undercoordinated Si atom with three C neighbours near the interface of 4H-SiC/SiO2 on the polar faces of the 4H-SiC, 0.8 Å into the 4H-SiC from interface 1, the Si face, (0001), of 4H-SiC against SiO2, total charge 0, reaction: Si-H → bare Si + H on a nearby anion by r2SCAN + harmonic transition-state theory (remark: one path at one site in one model; only H's modes are counted, with one too many at the saddle; no tunnelling; the same calculation in HSE06 missed its lab check) -> kH/kD for the forward reaction at 125 °C 1.7, kH/kD for the forward reaction at 400 °C 1.3